DFT results

1. trigonal TaSi4C5 (P3m1, No. 156), Bi at the Ta position (Bi_Ta), 1 in 4: optB88-vdW density of states within about 0.4 eV of the Fermi level 0.178 states/eV per atom
2. orthorhombic Sc4AsBi3 (Cmmm, No. 65), neutral Bi vacancy (V_Bi) (site 1 of 2), 32-atom cell: r²SCAN+SOC density of states within about 0.4 eV of the Fermi level 0.424 states/eV per atom
3. TaW2MoSe8 (P-6m2): OFR2 density of states within about 0.4 eV of the Fermi level 0.219 states/eV per atom
4. orthorhombic SnGe2 (Pmm2, No. 25): DFT (LDA) density of states within about 0.4 eV of the Fermi level 0.072 states/eV per atom
5. Sc3Ag3InSe8 (R-3m): DFT-HSE06 density of states within about 0.4 eV of the Fermi level 0.345 states/eV per atom
6. tetragonal MnIr8 (I4/mmm, No. 139), neutral N interstitial (N_i), 27-atom cell: DFT-r2SCAN density of states within about 0.4 eV of the Fermi level 0.809 states/eV per atom, spin polarisation near the Fermi level 13.37 %, net spin moment of the cell 4.348 μB, largest spin moment on one atom 3.235 μB
7. tetragonal Ti2Pt9In (P4/mmm, No. 123), neutral Pt vacancy (V_Pt) (site 3 of 4), 24-atom cell: DFT-PBEsol density of states within about 0.4 eV of the Fermi level 0.441 states/eV per atom
8. orthorhombic La5Ni2Al (Fmmm, No. 69), Fe at the Ni position (Fe_Ni), 1 in 8: DFT-HSE06 (remark: doubtful: a missing or small moment may come from starting with too little spin, or none) density of states within about 0.4 eV of the Fermi level 0.832 states/eV per atom
9. trigonal Mg3Ru3Ga2B (P31m, No. 157), Pb at the Mg position (Pb_Mg), 1 in 9: optB88-vdW density of states within about 0.4 eV of the Fermi level 0.425 states/eV per atom
10. hexagonal Hf6Sn2Ge (P-62m, No. 189): TM density of states within about 0.4 eV of the Fermi level 0.427 states/eV per atom
11. monoclinic Ti5Nb3C4 (Cm, No. 8): WC density of states within about 0.4 eV of the Fermi level 0.671 states/eV per atom
12. trigonal Pt4Cu3AgBi8 (P-3m1, No. 164): DFT-r2SCAN density of states within about 0.4 eV of the Fermi level 0.382 states/eV per atom, energy of mixing from PtAgBi2 and PtCuBi2 in the P-3m1 structure 11.82 meV/atom
13. monoclinic TaTi2SnS8 (C2/m, No. 12): HSE06+D3(BJ) density of states within about 0.4 eV of the Fermi level 0.272 states/eV per atom
14. tetragonal UPS (P4/nmm, No. 129): rVV10 density of states within about 0.4 eV of the Fermi level 1.374 states/eV per atom, spin polarisation near the Fermi level 79.96 %, largest spin moment on one atom 2.236 μB [expt.: ordered moment = 1.6 μB (ZrSiS type, for U)]
15. triclinic Ta3Si (P1, No. 1), Nb at the Ta position (Nb_Ta) (4-fold site), 1 in 24: DFT-HSE06 density of states within about 0.4 eV of the Fermi level 0.476 states/eV per atom
16. tetragonal Pt4Ni (I4/m, No. 87), neutral O interstitial (O_i), 30-atom cell: DFT-r2SCAN density of states within about 0.4 eV of the Fermi level 1.076 states/eV per atom, spin polarisation near the Fermi level -24.69 %, net spin moment of the cell 13.56 μB, largest spin moment on one atom 1.147 μB
17. tetragonal Mn3Pt12Ga (P4/mmm, No. 123), Ir at the Pt position (Ir_Pt) (site 3 of 5), 8.33% Ir: DFT-PBEsol density of states within about 0.4 eV of the Fermi level 0.765 states/eV per atom, spin polarisation near the Fermi level 33.08 %, net spin moment of the cell 11.94 μB, largest spin moment on one atom 3.743 μB
18. 211 MAX phase V2AlC, Cr at the Al position (Cr_Al), 25% Cr: DFT (LDA) density of states within about 0.4 eV of the Fermi level 0.588 states/eV per atom
19. orthorhombic Ag2MnSbSe4 (Pmn21, No. 31), Bi at the Se position (Bi_Se) (site 1 of 3), 6.25% Bi: DFT (LDA) density of states within about 0.4 eV of the Fermi level 0.332 states/eV per atom, spin polarisation near the Fermi level 47.82 %, net spin moment of the cell 15.35 μB, largest spin moment on one atom 4.079 μB
20. W8Cr (I4/mmm): DFT-HSE06 density of states within about 0.4 eV of the Fermi level 0.382 states/eV per atom
21. Chevrel-phase YMo6S8, neutral S vacancy (V_S) (next to 4 Mo), 30-atom cell: DFT (LDA) density of states within about 0.4 eV of the Fermi level 0.387 states/eV per atom
22. rhombohedral FeGa (R-3m, No. 166): DFT-PBEsol density of states within about 0.4 eV of the Fermi level 0.749 states/eV per atom, spin polarisation near the Fermi level -30.48 %, largest spin moment on one atom 2.064 μB
23. L12 TaRh3, Mo at the Ta position (Mo_Ta), 1 in 8: DFT-HSE06 density of states within about 0.4 eV of the Fermi level 0.397 states/eV per atom
24. orthorhombic AuSb (Pnma, No. 62), Bi at the Sb position (Bi_Sb), 1 in 16: DFT (LDA) density of states within about 0.4 eV of the Fermi level 0.368 states/eV per atom